Computed values

amorphous InGaZnO4 of low density (5.53 g/cm³), O atom (bonded to 1 In, 1 Ga and 2 Zn; 3.92 Å from the defect) at an O vacancy holding one H (charge +1; as H on metal; the missing O was bonded to 3 Ga and 1 Zn; nearest metals Ga at 2.1 Å, Zn at 2.2 Å, Ga at 2.4 Å, Ga at 2.5 Å and Ga at 3.1 Å)
functional: HSE06 on r2SCAN geometries
remark: such values missed their lab check; a learned potential made the glass; the structure isn't a minimum in HSE06
¹⁷O C_Q: -2.06 MHz